Calculated properties

1. trigonal SrGe4O9 [P321], (10-10) surface: DFT (r2SCAN) surface energy σ 1.15 J m⁻²
2. MgCrP2O7 [P-1]: r²SCAN+U (remark: the magnetic order is undecided) net spin moment 0.36 Bohr magnetons per atom